Computed values

Compound & Space group & System & Theory & Remark & ΔE_f [eV] \\
\hline
Hf2NiCu3Ga2 & P3m1 & neutral Cu-on-Ga antisite (next to 6 Cu), 32-atom cell, from the pure elements & DFT-r2SCAN & - & 0.95 \\
Ca2Ir4Ga3Al & P-4m2 & neutral Ga vacancy (4-fold site), 30-atom cell, from the pure elements & r2SCAN+SOC & doubtful: it includes the strain energy of another functional's geometry & 2.23 \\
CaMg5La2 & C2/m & neutral vacancy on the magnesium sublattice (V_Mg) (next to 4 Ca and 8 Mg), 32-atom supercell, elemental reference states & DFT-r2SCAN & - & 1.62 \\
MgCdZnO3 & P2/m & neutral vacancy on the oxygen sublattice (V_O) (next to 2 Cd and 4 Mg), 24-atom supercell, elemental reference states & SevenNet-l3i5 (machine-learned potential) & - & 4.05 \\